Simulation summary

With ωB97M-V//ωB97X-D3(BJ), we obtain for the gas-phase dissociation SiCpF⁻ (rearranged) → SiCp + F⁻ (remark: not checked against measurements; the ion is at best metastable) a dissociation energy at 0 K of 3.04 eV. With DLPNO-CCSD(T)/CBS//B3LYP-D4 plus ωB97M-V/SMD solvation, we obtain for the aqueous cleavage of the Si-H bond of SiH(SiH3)2-H (a cluster model of silicon) by H2F3⁻ (3 further explicit waters, etchant at 1 mol/L, associative path) (remark: this method missed its lab check; the change with temperature is unreliable) a log10 of the Eyring rate per bond in s⁻¹ (80 °C, 1 mol/L of etchant) of -2.6. With r²SCAN on HSE06 geometries, we obtain for interstitial Y in diamond cubic Si (space group Fd-3m) (charge 0, spin 3/2, about Td symmetry, nucleus: Si with 4 Si at 2.30 to 2.50 Å and 1 Y at 2.57 Å, 2.57 Å from the atom with the most spin, mean of 4 alike) (remark: the ground state is unsure; probably depends on the cell's size) a net spin on the atom (in its Voronoi cell) of 0.058 electrons. Calculations on interstitial O near the interface of amorphous HfO2 on amorphous InGaZn4O7 (3.1 Å into the amorphous InGaZn4O7 from interface 1, bonded to 1 Ga + 1 In + 2 Zn at charge 0, bonded to 1 Ga + 1 In + 2 Zn at charge -2) with HSE06 (remark: one site in one model; a metastable level; the glass itself may hold the carrier; includes a wider rearrangement of the stack; this method missed its lab check; includes rebonding) yield a mass-weighted displacement ΔQ between the charge states (0/-1) of 6.5 amu^½ Å. Calculations on an ordered monolayer of the silanetriol C18H40O3Si (O-H* + R-Si(OH)3 → O-Si(OH)2R* + H2O, R = octadecyl) on (0001)-oriented β-Si3N4 functionalized with OH (6.0 nm⁻²) and NH (6.0 nm⁻²) (2 molecules per square nanometre, with 1 in the computational cell) with rev-vdW-DF2 (remark: this kind of calculation missed its lab check; the silanes aren't cross-linked) yield a monolayer thickness (from the uncoated surface's top atom to the molecules', not counting H) of 10.2 Å. With ωB97M-V//r²SCAN+rVV10, we obtain for WCl5 on hydroxylated monoclinic HfO2(-111) with 2.3 terminal and 2.3 bridging OH per nm² (coverage 0.76 per nm², reacted: split into WCl4 (on Hf and O) and Cl (on Hf), 1 W-Cl bond opened) (remark: not checked against measurements; other products may be lower) a reactive adsorption energy from the gas (negative if exothermic) of -3.80 eV. Calculations on the reaction Ru(EtCp)2 → C14H17Ru* + H* (by C-H scission, on the surface's metal atoms; Ru(EtCp)2 = bis(ethylcyclopentadienyl)ruthenium) at a full inhibitor layer of bis(dimethylamino)dimethylsilane (bound by SiMe2(NMe2)2 → SiC4H12N* + C2H6N*; 1.1 per nm²), less one molecule per cell, on clean TiN (100) facet (at a gas pressure of 10 Pa, in a 1.78 nm² simulation cell) with transition-state theory on r²SCAN+rVV10 (remark: not checked against measurements; from a constrained structure, not a true saddle; with estimated vibrations) yield a Arrhenius activation energy of the reaction from the adsorbed state (250 °C) of 1.15 eV, a log10 of the prefactor of the reaction from the adsorbed state in s⁻¹ (250 °C) of 13.5, a log10 of the rate constant of the reaction from the adsorbed state in s⁻¹ (250 °C) of 2.5, a log10 of the reverse rate constant in s⁻¹ (250 °C) of -1.8 and a log10 of the reaction probability per collision (250 °C) of -6.0. Calculations on the reaction AlCl2* → AlCl* + Cl* on Al-terminated RuAl(100) with rev-vdW-DF2 yield a Al-Cl distance in the transition state (breaking bond) of 3.56 Å, a magnitude of the transition state's imaginary frequency (rigid slab) of 46 cm-1, a net Bader charge on the adsorbate in the transition state of -1.39 e and a zero-point correction to the forward barrier of -0.03 eV. Calculations on interstitial Li in HfN (space group Fm-3m) with RPBE on r²SCAN geometries (remark: not checked against measurements) yield a solution energy (against bulk Li) of 4.60 eV. With r²SCAN-D4//ωB97X-D3(BJ), we obtain for the H⁻ + CH2CCl⁺ ion-pair channel of gas-phase C2H3Cl under electron impact (parent molecule: chloroethylene) (remark: not checked against measurements) a thermochemical threshold energy at 0 K of 11.89 eV. Calculations on the reaction of [In(NH3)5(H2O)]³⁺ with NH3 in water to yield [In(NH3)6]³⁺ and H2O with ωB97M-V/SMD//B3LYP-D4 with 12 explicit outer waters plus a DLPNO-CCSD(T) correction found without them (remark: the same calculation in ωB97M-V/SMD missed its lab check; the method's mean absolute error on like measurements is 2.3 log units) yield a log10 of the binding constant at 25 °C of 1.9. Calculations on the gas-phase dissociative electron attachment e⁻ + TaOBr → TaBr + O⁻ with r²SCAN-D4//ωB97X-D3(BJ) (remark: not checked against measurements; a ground state's spin is unsure) yield a thermochemical threshold energy at 0 K of 6.94 eV. Calculations on a Ga atom (neighbours O at 1.87, 1.90, 1.94 and 2.04 Å; H at 1.70 Å; nearest metal Ga at 3.04 Å; 1.7 Å from the defect) at an O vacancy holding two H (charge 0; as two H on metals; the missing O was bonded to 2 In and 2 Ga; nearest metals Ga at 1.8 Å, In at 2.1 Å, Ga at 2.4 Å, In at 2.5 Å and In at 3.6 Å) in a-InGaZnO4 model prepared by cooling at 270 K/ps with r²SCAN (remark: such values missed their lab check; a learned potential made the glass) yield a quadrupole coupling C_Q of ⁷¹Ga of 14.6 MHz and a field-gradient asymmetry η of 0.61. With HSE06, we obtain for an O vacancy holding one H (charge 0; as H on metal; the missing O was bonded to 3 In; nearest metals In at 2.0 Å, In at 2.1 Å, In at 2.1 Å, Ga at 3.5 Å and In at 3.8 Å) in a-In–Ga–Zn–O with cation ratio In:Ga:Zn = 3:1:1 (remark: not checked against measurements; a learned potential made the glass; it may ionize in a larger cell) an energy relative to the mean of the two neighbouring charge states (positive if this form is never stable) of 0.18 eV. Calculations on the reaction PH2C(CH3)3(g) → PHC(CH3)3* + H* (dissociative adsorption) at the two atoms of one dimer (bare As and bare As) on bare GaAs(001)-c(4×4) (β structure) (central member of a block of dimers, supercell area 1.28 nm²) with HSE06-D3(BJ)//r²SCAN+rVV10 (remark: r2SCAN+rVV10 missed its lab check on barriers; other bonds change too) yield a reverse barrier of 0.62 eV. Calculations on the reaction SiClOC(CH3)(CHC(CH3)(O))* → acac* + SiCl* on Si-terminated CoSi2(111) (acac: acetylacetonate) with rev-vdW-DF2 yield a O-Si distance in the transition state (breaking bond) of 2.62 Å, a magnitude of the transition state's imaginary frequency (rigid slab) of 87 cm-1, a net Bader charge on the adsorbate in the transition state of -1.76 e and a zero-point correction to the forward barrier of -0.03 eV. Calculations on the gas-phase dissociative electron attachment e⁻ + Fe(allyl)2 → Fe(allyl)⁻ + allyl with r²SCAN-D4//ωB97X-D3(BJ) (remark: not checked against measurements) yield a thermochemical threshold energy at 0 K of 2.43 eV. Calculations on a 3-atom Ru cluster on bare bixbyite In2O3(111) (putative global minimum, including any reaction with the surface) with rev-vdW-DF2 (remark: the same calculation in r2SCAN+rVV10 missed its lab check; it reacts with the surface, and a lower structure may well be missing) yield a binding energy per atom against isolated adatoms (positive if bound) of 0.93 eV, an energy per atom relative to the bulk metal of 1.90 eV and a binding energy per atom against free atoms (positive if bound) of 5.26 eV. Calculations on HF2⁻-induced Ge–O bond breaking in the oxidized-SiGe model compound Ge(OH)2F-OSiH3 in water (microsolvated by 3 extra waters, 1 mol/L etchant, associative route) with r²SCAN-D4/SMD//B3LYP-D4 (remark: this method missed its lab check) yield a Gibbs energy barrier at 25 °C (largest rise from the reactants or any minimum reached first) of 31.3 kJ/mol and a log10 of the Eyring rate per bond in s⁻¹ (25 °C, 1 mol/L of etchant) of 7.3. With HSE06, we obtain for an Os dopant on a Zr site (Os_Zr) in monoclinic ZrO2 (N↑ − N↓ equivalent to 0 μB at q = -2 and 1 μB at q = -3, higher-lying local minimum at q = -2) (remark: a lower electronic state was found; one charge is never the lowest (negative U); such values missed their lab check) an emission width at 0 K (electron capture at charge -2) of 0.50 eV. With HSE06, we obtain for wurtzite Al0.83Sc0.17N alloyed with Y at 12.5% of the cation sites (σ = 0, single SQS configuration, Al34Sc8Y6N48) a longitudinal sound speed along c at open circuit of 8.66 km/s. With transition-state theory on HSE06-D3(BJ)//r²SCAN+rVV10, we obtain for the etch step (*Ge)3GeF + HF(g) → (*Ge)2GeF2 + *GeH (HF breaking the Ge-Ge back bond) on Ge(111), with one F on each top Ge atom (1.25 nm² cell) (remark: r2SCAN+rVV10 missed its lab check on barriers; a structure isn't fully relaxed) a log10 of the rate of crossing the barrier in s⁻¹ (from the gas at 1 Torr, per free site, 25 °C) of -26.3, a log10 of the rate of crossing the barrier in s⁻¹ (from the gas at 1 Torr, per free site, 250 °C) of -13.9 and a log10 of the rate of crossing the barrier in s⁻¹ (from the gas at 1 Torr, per free site, 600 °C) of -7.2. Calculations on the Σ37 (750)[001] symmetric tilt grain boundary in bcc Mo with LAK + Landauer transport (remark: the same calculation in r2SCAN missed its lab check) yield a specific resistance of 0.692 fΩ m², a mean electron reflection probability of 44.1 % and a Landauer conductance per area of 0.6381 ×10¹⁵ S/m². With r²SCAN ΔSCF on r²SCAN+rVV10 geometries, we obtain for a C atom (in C10H25HfN2O; bonded to O and 3 C) of the adsorbed product of the step O-Hf(NEtMe)3* + tBuOH → O-Hf(NEtMe)2(OtBu)* + HNEtMe (earlier: Hf(NEtMe)4 binds at O-H and loses NEtMe as HNEtMe) on α-cristobalite SiO2(101) with 4.9 Q³ silanols/nm² (surface concentration Γ = 0.61 nm⁻²) (remark: not checked against measurements; the product may have lower forms) a core-level C 1s binding-energy shift (relative to C bonded to O and 3 C in gaseous tBuOH) of -0.43 eV, an initial-state part of the C 1s shift (relative to C bonded to O and 3 C in gaseous tBuOH) of 0.52 eV and a final-state (screening) part of the C 1s shift (relative to C bonded to O and 3 C in gaseous tBuOH) of -0.95 eV.